Crystal & Symmetry & System & lab value & Theory & Remark & Result \\
\hline
TaNbC2 & P4/nmm & (100) surface, 6.3 Å film & - & r2SCAN+SOC & - & WF 4.06 eV \\
Al$_{2}$FeLiO$_{6}$ & #12 & (010) surface plane, 8.4 Å thick film & - & hybrid DFT (HSE06) & not the ground state & mean NN distance 1.830 Å; film thickness measured between the outermost atomic centers 6.930 Å; minimum distance between any two atoms 1.756 Å \\
Al$_{2}$B$_{2}$GaP$_{5}$ & #44 & - & - & PET-MAD-S 1.6 (machine-learned potential) & - & bulk modulus B$_{0}$ 104 GPa \\
Fe4Pt5Ni & P4/mmm & - & - & DFT-PBEsol & - & net spin moment 1.37 μB per atom \\
CdMgSe$_{2}$ & #156 & P$_{\mathrm{Se}}$ center (site 5 of 6), 1 out of 24 & - & DFT-PBEsol & doubtful: the moment doesn't fit the electron count, so bands are partly filled on this k-mesh & total spin magnetic moment of the cell 0.702 Bohr magnetons; maximum atom-resolved spin moment 0.273 Bohr magnetons \\
Al$_{2}$Ba$_{3}$GeSi & #44 & - & - & HISS & - & calculated electronic band gap 0.00 eV \\
AuBa$_{2}$Pd$_{3}$Sn$_{4}$ & #115 & neutral Pd$_{\mathrm{i}}$ center, 30-atom supercell, elemental reference states & - & DFT-PBEsol & - & ΔE$_{f}$ 0.28 eV \\
In$_{3}$La$_{3}$Zn$_{8}$ & #12 & Cd$_{\mathrm{In}}$ center (8-fold site), 1 out of 6 & - & HISS & - & electronic DOS in a window of about ±0.4 eV centered on the Fermi energy 0.392 states/eV per atom \\
MgPb2S2Se & P-3m1 & - & - & DFT (LDA) & doubtful: the gap is so narrow that the bands may be inverted & orientationally averaged effective hole mass (harmonic average) 0.220 m₀ \\
Mo$_{2}$Nb$_{2}$S$_{10}$W & - & Fe$_{\mathrm{Mo}}$ center (site 2 of 2) in a sheet, 1 out of 4 & - & DFT (r2SCAN) & - & WF 5.97 eV \\
KO$_{2}$Tl & #166 & Ga$_{\mathrm{Tl}}$ center, 1 out of 13 & - & PBE0 & - & calculated width of the largest electronic gap close to E$_{F}$ 2.914 eV; calculated HOMO-LUMO energy gap ΔE$_{HL}$ 2.914 eV \\
Ag$_{3}$In$_{7}$Sn$_{2}$ & #156 & neutral H$_{\mathrm{i}}$ center, 36-atom supercell, elemental reference states & - & hybrid DFT (HSE06) & doubtful: it includes the strain energy of another functional's geometry & ΔE$_{f}$ 0.94 eV \\
Heusler Cu$_{2}$GaSc & #225 & - & - & DFT (r2SCAN) & - & formation enthalpy -0.41 eV/atom \\
Pd$_{3}$Te$_{10}$Zr$_{2}$ & #2 & neutral v$_{\mathrm{Pd}}$ center (site 1 of 2), 30 atoms per supercell & - & rVV10 & - & electronic DOS in a window of about ±0.4 eV centered on the Fermi energy 0.475 states/eV per atom \\
NiAgCu2 & I4/mmm & - & - & r2SCAN+rVV10 & - & electronic DOS in a window of about ±0.2 eV centered on the Fermi energy 0.428 states/eV per atom; Fermi velocity averaged over the Fermi surface 5.891 10⁵ m/s \\
C$_{3}$Hf$_{2}$N$_{4}$Zr$_{5}$ & #8 & neutral C$_{\mathrm{N}}$ center (site 3 of 4), 42 atoms per supercell & - & DFT (r2SCAN) & - & electronic DOS in a window of about ±0.4 eV centered on the Fermi energy 0.217 states/eV per atom \\
Ge$_{9}$Sn$_{7}$ & #1 & neutral Ge$_{\mathrm{Sn}}$ center (site 4 of 7), 32-atom supercell, Sn-rich conditions & - & r2SCAN+rVV10 & doubtful: it includes the strain energy of another functional's geometry & ΔE$_{f}$ -0.13 eV \\
CGa$_{3}$N$_{2}$PSi & #6 & - & - & MS-B86bl & - & cell volume per atom 13.1 Å3/atom \\
Ti2VSi2 & P4/mbm & (100) surface, 6.4 Å film & - & PBEsol+SOC & - & WF 4.10 eV \\
La$_{6}$P$_{2}$Se$_{3}$Sn & #2 & - & - & r2SCAN+SOC & - & electronic DOS in a window of about ±0.4 eV centered on the Fermi energy 0.359 states/eV per atom \\
Mg6Ag2Ga & P-3m1 & neutral Mg vacancy (next to 3 Ag, 1 Ga and 10 Mg), 36-atom cell, from the pure elements & - & PET-OMAD-S (machine-learned potential) & - & ΔE$_{f}$ 0.14 eV \\
Nb$_{2}$NiSi$_{2}$ & #12 & - & - & DFT (r2SCAN) & - & cell volume per atom 14.1 Å3/atom \\
BiIn$_{2}$O$_{8}$Sb & #71 & - & - & DFT (r2SCAN) & - & cell volume per atom 12.9 Å3/atom \\
Al$_{3}$Ga$_{4}$N$_{7}$ & #160 & C$_{\mathrm{N}}$ center (site 7 of 7), 4.76% C-doped & - & DFT (r2SCAN) & doubtful & calculated width of the largest electronic gap close to E$_{F}$ 2.450 eV \\
CuSc$_{4}$Zr & #123 & Zn$_{\mathrm{Cu}}$ center, 1 out of 4 & - & hybrid DFT (HSE06) & - & electronic DOS in a window of about ±0.4 eV centered on the Fermi energy 0.828 states/eV per atom \\
MoP$_{2}$ & #36 & As$_{\mathrm{P}}$ center (5-fold site), 4.17% As-doped & - & DFT (LDA) & - & electronic DOS in a window of about ±0.4 eV centered on the Fermi energy 0.184 states/eV per atom \\
IrCoNi2Al4 & R-3m & - & - & DFT (r2SCAN) & - & length of lattice vector a 4.112 Å; c lattice constant 20.14 Å \\
AlAuBr$_{3}$Cl & #1 & - & - & rVV10 & without LO-TO splitting & highest Γ-point phonon frequency 481 cm-1 \\
CdK$_{2}$Sn & #63 & neutral v$_{\mathrm{Sn}}$ center, 32-atom supercell, elemental reference states & - & PET-OMat-S+D3(BJ) (machine-learned potential) & - & ΔE$_{f}$ 1.43 eV \\
I$_{3}$K$_{2}$Rb & #164 & - & - & PET-MAD-S 1.6 (machine-learned potential) & - & Voigt–Reuss–Hill shear modulus 6.74 GPa; Hill-averaged Young's modulus 16.85 GPa; elastic stiffness c11 19.55 GPa; elastic stiffness c12 5.29 GPa; elastic stiffness c13 8.62 GPa; elastic stiffness c33 17.14 GPa \\
α-SnS & Pnma & Nb substituting for Sn, 1 in 16 & undoped SnS (Pnma): band gap = 1.1 eV & DFT (r2SCAN) & doubtful & calculated width of the largest electronic gap close to E$_{F}$ 0.579 eV \\
Cr$_{2}$RuV$_{3}$ & #123 & (101) surface plane, 5.5 Å thick film & - & hybrid DFT (HSE06) & doubtful: it includes the strain energy of another functional's geometry & surface energy γ 3.55 J/m² \\